Within HISS, the (110) surface of HfIrCoAl (F-43m) (4.3 Å film) is found to have a N(E) within ~0.2 eV of E_F of 0.289 states/eV per atom, a spin polarization near the Fermi level of 15.72 % and a maximum spin magnetic moment on a single atom of 1.708 μ_B.
Within r2SCAN+D4, CdZn₂SeTe₂ (I-4m2, #119) is found to have a heat of formation of -0.60 eV per atom.
Within HISS, a (101)-oriented surface of AuGaSe₂ (I-42m, #121) (film 15.4 angstroms in thickness) (remark: doubtful: it includes the strain energy of another functional's geometry) is found to have a specific surface energy of 0.25 J m-2.
A (110) film of NiAu2Zn (about 8 Å thick, with Pd for the outermost Au) was studied in PBEsol (remark: doubtful), where its N(E) within ~0.2 eV of E_F equals 0.607 states/eV per atom.